DFT results

N2H4* → NH2NH* + H* on Mo(110) precovered with 12.5 NH/nm², cell cross-section 1.12 nm^2 / harmonic transition-state theory on rev-vdW-DF2 (remark: this method missed its lab check on clean surfaces' barriers; the barrier may be too high, as the path starts above the reactants' lowest state) / log10(kf/s⁻¹) at 200 °C: 3.6 / log10(kf/s⁻¹) at 300 °C: 5.1 / log10(kf/s⁻¹) at 400 °C: 6.1 / base-10 logarithm of the per-site reverse rate constant in s⁻¹ at 300 °C and unit coverages: -0.1
parallel bilayer of ZrS2 on H-MoTe2 in AbA CaB stacking, bottom-up stacking notation, uppercase anions, strained into a commensurate 1×1 cell / rev-vdW-DF2 (remark: not checked against measurements; rough, as the gap is nearly or fully closed; sensitive to the choice of valence shells) / E_rel (reference: AbA BcA stacking): 35.67 meV per unit cell / vdW gap d_vdW (atomic plane to atomic plane): 3.275 Å
electron-induced ion-pair dissociation of gaseous Si2H5Cl into SiH3⁺ and SiH2Cl⁻, parent molecule: chlorodisilane / B2GP-PLYP-D3(BJ)//ωB97X-D3(BJ) (remark: not checked against measurements) / thermochemical threshold at 0 K: 9.48 eV
bare Ru(0001) slab, tricarbonyl(2,3-dimethylbutadiene)ruthenium adsorbed on a full inhibitor layer of bis(dimethylamino)dimethylsilane (bound by SiMe2(NMe2)2 → SiC6H17N2* + ½ H2; 1.9 per nm²), lateral cell area 1.57 nm², under 10 Pa of gas / transition-state theory on rev-vdW-DF2//r²SCAN+rVV10 (remark: not checked against measurements; with estimated vibrations) / log10(θ) at adsorption-desorption equilibrium for the intact molecule, 250 °C, reactions ignored: -11.1
vacancy–hydrogen complex with two H in one V_O in low-density amorphous InGaZnO4 (4.75 g/cm³), site mean / DFT-HSE06 (remark: a learned potential made the glass; not checked against measurements; the RPA puts such levels lower in energy) / charge-state transition level (2+/0) under the CBM: -0.17 eV / position of the +2/0 charge-state transition below the conduction band bottom, once each charge state has taken any downhill hop: -0.12 eV
atomic Cl adsorbed on Si-terminated NbSi2(10-12) / detailed balance with unit sticking on RPBE//rev-vdW-DF2 (remark: the same calculation in rev-vdW-DF2 missed its lab check on binding energies) / log10 k_des(200 °C) in s⁻¹: -19.4 / log10 k_des(300 °C) in s⁻¹: -13.5 / log10 k_des(400 °C) in s⁻¹: -9.4
freestanding (100)-oriented cubic fluorite CeO2 (Fm-3m) film 5 cation layers thick, bare surfaces / r²SCAN+rVV10 (remark: this method missed its lab check) / interlayer relaxation between cation layers 1 and 2 relative to the bulk (numbered from the surface, averaged over both faces): 1.3 % / interlayer relaxation between cation layers 2 and 3 relative to the bulk (numbered from the surface, averaged over both faces): 0.4 %
bare W(110) slab, reaction SiH3(NSi2H6) → SiH3* + NSi2H6*, simulation cell cross-section 1.13 nm² / r²SCAN+rVV10 (remark: not checked against measurements; other bonds change too) / energy of the adsorbed products relative to the separated reactants: -6.46 eV
pristine (-111) facet of monoclinic-phase HfO2, ordered monolayer of the alcohol C12H26O (R-OH → RO* + H*, R = dodecyl, H* on a surface anion) / r²SCAN+rVV10 on rev-vdW-DF2 geometries (remark: not checked against measurements; a small difference, which magnifies errors; at one density or more, protons moved, so the layer isn't quite the equation's product) / incremental reaction energy per added molecule (2.29 → 4.58 nm⁻², negative if exothermic): -2.3 eV
a-In–Ga–Zn–O with cation ratio In:Ga:Zn = 5:1:3, Zn atom (bonded to 4 O at 1.91 to 2.08 Å), pristine, quenched model 1 / r²SCAN with semicore states (remark: such values missed their lab check; a learned potential made the glass) / C_Q (e²qQ/h) of ⁶⁷Zn: 11.5 MHz
methylated amorphous SiO2 (a model of SiOCH), with 2.8 Si-CH3 and 1.4 OH per nm², reaction C6H15OSi* + H* → C6H16OSi at a full inhibitor layer of (tert-butyl)(dimethylamino)dimethylsilane (bound by SiMe2(tBu)(NMe2) + H* → SiC6H15* + C2H7N; 0.7 per nm²), 1.45 nm² cell / optB88-vdW//r²SCAN+rVV10 (remark: r2SCAN+rVV10 missed its lab check on layers' densities and losses; from a constrained structure, not a true saddle; one patch of a glass that a learned potential made; the products lie above the transition state; the saddle may be that of another motion; the slab may have a lower form) / activation barrier: 5.40 eV
ligand-exchange reaction Si(CH3)3(N(CH3)2) + BH3 → SiH(CH3)2(N(CH3)2) + BH2CH3 in the gas phase / transition-state theory with Eckart tunneling on CCSD(T)//ωB97X-D3(BJ) (remark: not checked against measurements) / log₁₀ of the rate coefficient in cm³ molecule⁻¹ s⁻¹ at 100 °C in the high-pressure limit: -21.6 / log₁₀ of the rate coefficient in cm³ molecule⁻¹ s⁻¹ at 200 °C in the high-pressure limit: -20.1 / log₁₀ of the rate coefficient in cm³ molecule⁻¹ s⁻¹ at 300 °C in the high-pressure limit: -19.1 / log₁₀ of the rate coefficient in cm³ molecule⁻¹ s⁻¹ at 400 °C in the high-pressure limit: -18.4